Formula & System & Method & Remark & Result \\
\hline
4H-carborundum & Si-site Nb (NbSi), 4H polytype, charge +1, on the Si site with 4 C at 1.88 to 1.89 Å, atom: Si with 4 C at 1.87 to 1.90 Å, 3.1 Å from the defect & r²SCAN & - & QTAIM atomic charge of Si in the ground state 2.73 e; change in Si Bader charge relative to the perfect crystal 0.00 e \\
amorphous SiO2 surface at a coverage of 4.1 Si-CH3 groups per nm² & Si atom (in Cl3Si; bonded to 3 Cl, and to O of the surface) of reacted SiCl4 (split into Cl3Si (on O) and Cl (on Si)), adsorption density 0.69 nm⁻² & r²SCAN on r²SCAN+rVV10 geometries & one small patch, and a learned potential made the glass; other products may be lower & atoms-in-molecules (AIM) charge on Si in the ground state 3.01 e; final-state Bader charge of Si, including the core-hole charge 2.68 e; Bader electrons gained by the adsorbate upon core-hole creation (overestimates the charge transfer) 0.24 \\
Ir(111), with a quarter layer of O in fcc hollows (2×2) & Si atom (bonded to 2 F, and to O and Ir of the surface) of intact adsorbed SiF2, coverage 0.98 per nm² & r²SCAN on r²SCAN+rVV10 geometries & a bond of the surface opens & atoms-in-molecules (AIM) charge on Si in the ground state 2.91 e; final-state Bader charge of Si, including the core-hole charge 2.51 e; Bader electrons gained by the adsorbate upon core-hole creation (overestimates the charge transfer) 1.23 \\
bare C54-TiSi2(001) & surface Si atom (bonded to 2 Si and 4 Ti, and to Si of the adsorbate; 0.1 Å below the adsorbate-free surface's top heavy atom; one of 2 alike) beside intact adsorbed SiH2Cl2, coverage 0.64 per nm² & r²SCAN on r²SCAN+rVV10 geometries & the thin slab distorts; the surface is metastable, as it has a lower form; at best metastable, as a reacted form is lower & atoms-in-molecules (AIM) charge on Si in the ground state -0.50 e; final-state Bader charge of Si, including the core-hole charge -1.10 e \\